Simulation summary

Y₃ScO₆ (R3̄), [112̄0] axis strained uniaxially by +2% by r²SCAN -> strain-induced change in total energy 3.322 meV per atom, uniaxial stress σ (positive in tension) 3.779 GPa
Ruddlesden-Popper Ba2SnO4 (I4/mmm), +3% shear strain between [001] and [100] by rigid-ion Morse (force field) -> strain-induced change in total energy 1.402 meV per atom, shear stress τ 0.902 GPa
layered hexagonal MgMoN₂, sheared by +6.75% between the [0001] and [112̄0] axes by GGA-PBEsol -> strain-induced change in total energy 24.36 meV per atom, shear stress τ 12.00 GPa
B₂NP (P4̄m2), +2% biaxial (001) strain at constant perpendicular cell length by WC -> strain-induced change in total energy 11.44 meV per atom, ⟨σ∥⟩ (tension positive) 10.19 GPa